DFT results

1. Cd₂Zn₃S₂Se₃ (#160): Stillinger-Weber (force field) stiffness matrix element C44 31.42 GPa, Poisson's ratio (Hill) 0.282, longitudinal wave speed cL in a polycrystal 4.706 km s⁻¹, transverse elastic wave velocity in the polycrystal 2.593 km s⁻¹, Debye temperature from elastic constants 300.3 K